Computed values

GGA-PBEsol predicts that Ti3Co3Ge2Si (P-6) (+1.5% shear strain between [11-20] and [1-100]) has a DOS near E_F (about ±0.2 eV) of 0.776 states/eV per atom, a strain energy per atom of 0.835 meV/atom and a shearing stress of 1.368 GPa. optB88-vdW predicts that AgPt2Zn (Pmmm) (+2% biaxial strain in the (100) plane) has a DOS near E_F (about ±0.2 eV) of 0.360 states/eV per atom, a Fermi-surface average of v_F of 7.607 10⁵ m/s and an average in-plane stress (σ_xx + σ_yy)/2 (tensile > 0) of 3.996 GPa. GGA-PBEsol predicts that NiTa6Zn (Pm-3) has a DOS near E_F (about ±0.2 eV) of 1.385 states/eV per atom. GGA-PBE gives CuLuOsY (F-43m) a DOS near E_F (about ±0.2 eV) of 0.556 states/eV per atom and a Fermi-surface average of v_F of 5.491 10⁵ m/s. revPBE+SOC gives TaMoS4 (P-6m2) (+1% biaxial strain in the (0001) plane, other dimensions held) a DOS near E_F (about ±0.2 eV) of 0.377 states/eV per atom. r²SCAN predicts that C2Mo3N2Nb (Pm) (-2.4% biaxial strain in the (010) plane, other dimensions held) has a DOS near E_F (about ±0.2 eV) of 0.259 states/eV per atom, a strain energy per atom of 36.66 meV/atom and an average in-plane stress (σ_xx + σ_yy)/2 (tensile > 0) of -24.17 GPa. GGA-PBE predicts that Ru3Si3VZr2 (Amm2) (+1.8% shear strain between [100] and [010]) has a DOS near E_F (about ±0.2 eV) of 0.624 states/eV per atom, an electron spin polarization in an energy window around E_F of 21.52 %, a strain energy per atom of 1.876 meV/atom and a shearing stress of 2.184 GPa. GGA-PBEsol predicts that copper cobalt tin selenide (I-42m) (-1.2% biaxial strain in the (110) plane) has a DOS near E_F (about ±0.2 eV) of 0.516 states/eV per atom, an electron spin polarization in an energy window around E_F of -37.47 %, a largest local spin magnetic moment μ_spin of 1.725 μ_B, a strain energy per atom of 2.174 meV/atom and an average in-plane stress (σ_xx + σ_yy)/2 (tensile > 0) of -1.144 GPa.